{"compound": "wurtzite Al0.75Sc0.25N with La on 8.33% of the cation sites", "system": "stress-free, one quasi-random Al32Sc12La4N48 cell, single domain", "method": "DFT (PBEsol)", "remark": "the same calculation in r2SCAN+rVV10 missed its lab check", "d33 piezoelectric coefficient [pm/V]": 20.1, "d31 piezoelectric coefficient [pm/V]": -7.7, "d15 piezoelectric coefficient [pm/V]": -5.8, "clamped-film piezoelectric coefficient d33,f along c [pm/V]": 11.58}
{"compound": "polar orthorhombic (Pca21) ZrO2 with N on 1.56% of the anion sites and F on 1.56% of the anion sites", "system": "mechanically free, Zr32O62NF cell, monodomain, long axis as 1, polarization as 3, sign of P taken from the fluorite reference", "method": "DFT (PBEsol)", "remark": "not checked against measurements", "d33 piezoelectric coefficient [pm/V]": -2.1, "d31 piezoelectric coefficient [pm/V]": -2.3, "d32 piezoelectric coefficient [pm/V]": -3.0, "d15 piezoelectric coefficient [pm/V]": -3.1, "d24 piezoelectric coefficient [pm/V]": 9.2, "clamped-film piezoelectric coefficient d33,f along c [pm/V]": -3.80}
{"compound": "GaN (wurtzite), Sc content 16.7% of all cation sites, adjacent basal planes filled in turn by Sc", "system": "monodomain state, Ga40Sc8N48 cell at its equilibrium lattice parameters", "method": "DFT-LDA", "remark": "the same calculation in r2SCAN+rVV10 missed its lab check", "d33 piezoelectric coefficient [pm/V]": 3.8, "d31 piezoelectric coefficient [pm/V]": -1.8, "d15 piezoelectric coefficient [pm/V]": -5.0, "clamped-film piezoelectric coefficient d33,f along c [pm/V]": 2.58}
{"compound": "polar orthorhombic (Pca21) Hf0.5Zr0.5O2 with In on 12.5% of the cation sites and Nb on 12.5% of the cation sites", "system": "stress-free, one quasi-random Hf12Zr12In4Nb4O64 cell, single domain, axis 1 the long one and 3 along the polarization as counted from fluorite", "method": "DFT-LDA", "remark": "not checked against measurements", "d33 piezoelectric coefficient [pm/V]": -3.1, "d31 piezoelectric coefficient [pm/V]": -3.7, "d32 piezoelectric coefficient [pm/V]": -1.8, "d15 piezoelectric coefficient [pm/V]": -3.2, "d24 piezoelectric coefficient [pm/V]": 8.6, "clamped-film piezoelectric coefficient d33,f along c [pm/V]": -4.88}
{"compound": "Li-Ta co-doped wurtzite AlN with 16.7% Li and 16.7% Ta on the cation sites", "system": "unstressed single-domain crystal, disorder represented by a single Al32Li8Ta8N48 quasirandom cell", "method": "r2SCAN+rVV10", "remark": "this method missed its lab check; uncertain, as one strain is very soft; functionals disagree widely", "d33 piezoelectric coefficient [pm/V]": 33.8}
{"compound": "Ca-Hf co-doped wurtzite GaN with 25% Ca and 25% Hf on the cation sites", "system": "unstressed single-domain crystal, disorder represented by a single Ga24Ca12Hf12N48 quasirandom cell", "method": "DFT-LDA", "remark": "the same calculation in r2SCAN+rVV10 missed its lab check", "d33 piezoelectric coefficient [pm/V]": 32.1, "d31 piezoelectric coefficient [pm/V]": -12.3, "d15 piezoelectric coefficient [pm/V]": -4.4, "clamped-film piezoelectric coefficient d33,f along c [pm/V]": 13.57}
{"compound": "wurtzite Al0.75Sc0.25N with Si on 12.5% of the cation sites and compensating vacancies on 4.17% of the cation sites", "system": "stress-free, one quasi-random Al28Sc12Si6N48 cell, single domain", "method": "DFT (PBEsol)", "remark": "the same calculation in r2SCAN+rVV10 missed its lab check", "d33 piezoelectric coefficient [pm/V]": 16.3, "d31 piezoelectric coefficient [pm/V]": -5.6, "d15 piezoelectric coefficient [pm/V]": -2.5, "clamped-film piezoelectric coefficient d33,f along c [pm/V]": 10.70}
{"compound": "Pca2₁ HfO2 with Ga on 12.5% and Ta on 12.5% of the cation sites", "system": "fully relaxed, one Hf24Ga4Ta4O64 special quasirandom structure (SQS), single-domain, x_1 along the long axis and x_3 along P, with P referenced to fluorite", "method": "DFT-LDA", "remark": "not checked against measurements; uncertain, as one strain is very soft; functionals disagree widely", "d33 piezoelectric coefficient [pm/V]": -2.2}
{"compound": "vacancy-compensated Fe-doped Pca2₁ HfO2, Fe on 6.25% of cation sites and vacancies on 1.56% of O sites", "system": "fully relaxed, one Hf30Fe2O63 special quasirandom structure (SQS), single-domain, x_1 along the long axis and x_3 along P, with P referenced to fluorite", "method": "r2SCAN+rVV10", "remark": "not checked against measurements", "d33 piezoelectric coefficient [pm/V]": -2.3, "d31 piezoelectric coefficient [pm/V]": -4.5, "d32 piezoelectric coefficient [pm/V]": -2.1, "d15 piezoelectric coefficient [pm/V]": -4.2, "d24 piezoelectric coefficient [pm/V]": 6.5, "clamped-film piezoelectric coefficient d33,f along c [pm/V]": -4.15}
{"compound": "polar orthorhombic (Pca21) ZrO2 with N on 3.12% of the anion sites and H on 3.12% of the anion sites", "system": "mechanically free, Zr32O60N2H2 cell, monodomain, long axis as 1, polarization as 3, sign of P taken from the fluorite reference", "method": "r2SCAN+rVV10", "remark": "not checked against measurements", "d33 piezoelectric coefficient [pm/V]": -1.5, "d31 piezoelectric coefficient [pm/V]": -2.2, "d32 piezoelectric coefficient [pm/V]": -3.2, "d15 piezoelectric coefficient [pm/V]": -2.5, "d24 piezoelectric coefficient [pm/V]": 8.0, "clamped-film piezoelectric coefficient d33,f along c [pm/V]": -3.19}
{"compound": "Mg-W co-doped wurtzite GaN with 25% Mg and 8.33% W on the cation sites", "system": "unstressed single-domain crystal, disorder represented by a single Ga32Mg12W4N48 quasirandom cell", "method": "r2SCAN+rVV10", "remark": "this method missed its lab check", "d33 piezoelectric coefficient [pm/V]": 5.3, "d31 piezoelectric coefficient [pm/V]": -2.2, "d15 piezoelectric coefficient [pm/V]": -3.5, "clamped-film piezoelectric coefficient d33,f along c [pm/V]": 3.76}
{"compound": "lanthanum- and aluminum-doped Pca2_1 ZrO2 with the two dopants on 3.12% and 3.12% of the cation sites respectively and 1.56% of the O sites vacant for charge compensation", "system": "fully relaxed, one Zr30LaAlO63 special quasirandom structure (SQS), single-domain, x_1 along the long axis and x_3 along P, with P referenced to fluorite", "method": "r2SCAN meta-GGA", "remark": "not checked against measurements", "d33 piezoelectric coefficient [pm/V]": -2.4, "d31 piezoelectric coefficient [pm/V]": -2.8, "d32 piezoelectric coefficient [pm/V]": -4.0, "d15 piezoelectric coefficient [pm/V]": -3.2, "d24 piezoelectric coefficient [pm/V]": 7.3, "clamped-film piezoelectric coefficient d33,f along c [pm/V]": -4.49}
{"compound": "cation-deficient wurtzite Al0.75Sc0.25N with 4.17% of cation sites vacant to compensate Hf on 12.5% of cation sites", "system": "unstressed single-domain crystal, disorder represented by a single Al28Sc12Hf6N48 quasirandom cell", "method": "DFT-LDA", "remark": "the same calculation in r2SCAN+rVV10 missed its lab check", "d33 piezoelectric coefficient [pm/V]": 44.3, "d31 piezoelectric coefficient [pm/V]": -14.8, "d15 piezoelectric coefficient [pm/V]": -1.5, "clamped-film piezoelectric coefficient d33,f along c [pm/V]": 20.95}
{"compound": "polar orthorhombic Hf0.25Zr0.75O2 (space group 29) with a cation-site Ce fraction of 3.12%", "system": "fully relaxed, one Zr24Hf7CeO64 special quasirandom structure (SQS), single-domain, x_1 along the long axis and x_3 along P, with P referenced to fluorite", "method": "r2SCAN+rVV10", "remark": "not checked against measurements", "d33 piezoelectric coefficient [pm/V]": -2.8, "d31 piezoelectric coefficient [pm/V]": -2.4, "d32 piezoelectric coefficient [pm/V]": -2.8, "d15 piezoelectric coefficient [pm/V]": -2.6, "d24 piezoelectric coefficient [pm/V]": 7.9, "clamped-film piezoelectric coefficient d33,f along c [pm/V]": -4.48}
{"compound": "polar o-phase HfO2 with Zr on 25% of cation sites, the dopants occupying neighbouring cation planes one after another, perpendicular to the Pca2_1 c axis", "system": "mechanically free, Hf24Zr8O64 cell, monodomain, long axis as 1, polarization as 3, sign of P taken from the fluorite reference", "method": "DFT (PBEsol)", "remark": "not checked against measurements", "d33 piezoelectric coefficient [pm/V]": -2.1, "d31 piezoelectric coefficient [pm/V]": -2.5, "d32 piezoelectric coefficient [pm/V]": -2.1, "d15 piezoelectric coefficient [pm/V]": -2.6, "d24 piezoelectric coefficient [pm/V]": 8.0, "clamped-film piezoelectric coefficient d33,f along c [pm/V]": -3.61}
{"compound": "polar orthorhombic (Pca21) HfO2 with Gd on 6.25% of the cation sites and Nb on 6.25% of the cation sites", "system": "stress-free, one quasi-random Hf28Gd2Nb2O64 cell, single domain, axis 1 the long one and 3 along the polarization as counted from fluorite", "method": "DFT-LDA", "remark": "not checked against measurements", "d33 piezoelectric coefficient [pm/V]": -2.9, "d31 piezoelectric coefficient [pm/V]": -1.6, "d32 piezoelectric coefficient [pm/V]": -1.9, "d15 piezoelectric coefficient [pm/V]": -1.7, "d24 piezoelectric coefficient [pm/V]": 8.4, "clamped-film piezoelectric coefficient d33,f along c [pm/V]": -4.08}